Computed values

Crystal  Space group  System  Theory  Remark  Height of H above the film's highest atom [Å]  Shortest distance from adsorbed H to Ta [Å]
TaAs  I41md  free-standing 0.59 nm thick (001) film, 4 atomic layers, unlike faces with the top one Ta-terminated, with 8.4 H atoms/nm² adsorbed in an ordered layer on the top face  r2SCAN  magnetic here, unlike the bulk, perhaps spuriously  1.15  2.07